DFT results

transition-state theory on HSE06-D3(BJ)//r²SCAN+rVV10 predicts that the reaction SnH2* → Sn* + H2(g) (elimination from an adsorbed fragment; the group's H leaves with one of its own H atoms) bridging neighbouring atoms of two dimers in one row (Si and Si) on Si(001) 2×1 surface without co-adsorbates (periodic surface cell, 2.36 nm²) (remark: not checked against measurements; a state with two lone dangling bonds may have a lower, spin-polarized form) has a log10 of the rate coefficient for crossing the barrier, in s⁻¹, at 400 °C of 1.0, a log10 of the rate coefficient for crossing the barrier, in s⁻¹, at 600 °C of 3.9, a log10 of the rate coefficient for crossing the barrier, in s⁻¹, at 800 °C of 5.8 and a log10 of the rate coefficient for crossing the barrier, in s⁻¹, at 1000 °C of 7.0.